DFT results

The (10-10) surface plane of La3Pd2NiSn3 (No. 189) (thickness t = 6.6 Å) was studied in r2SCAN, where its specific surface energy equals 1.12 J/m².
CrSbSe (P213) was studied in TASK, where its computed largest Eg near the Fermi energy equals 0.321 eV and its computed energy separation between the highest filled and lowest empty states equals 0.321 eV.
Within r2SCAN, a neutral Cd vacancy defect (VCd) (site 1 of 4) in Cd2ZnSSe2 (No. 6) (48-atom simulation cell) (remark: doubtful: the moment doesn't fit the electron count, so bands are partly filled on this k-mesh) is found to have a total magnetic moment per cell of 1.455 μ_B and a largest on-site spin moment of 0.220 μ_B.
The (11-20) surface of Ni3Cu (R-3m) (4.9 Å film) was studied in HSE06 (remark: doubtful), where its workfunction equals 4.16 eV.
A neutral Ti-on-Mo antisite (TiMo) (site 1 of 2) in WTiMo2Te8 (No. 1) (24-atom simulation cell) was studied in rVV10 (remark: doubtful: it relaxed to a cell whose proportions differ from the given one's by over 8%), where its mean density of states in a window of roughly ±0.4 eV centred on EF equals 0.689 states/eV per atom.
Pd2NiTe4 (No. 12) was studied in PBEsol, where its volume equals 21.5 A^3/atom.
Within PBEsol, the (001) surface of K2IrBr6 (C2/m) (5.9 Å film) is found to have a magnetic moment of 0.11 Bohr magnetons per atom.
Within PBEsol, neutral H in an interstitial position (H_i) in Pd2InO4 (No. 88) (28 atoms per supercell, pure elements as reference) is found to have an E_form of -0.78 eV.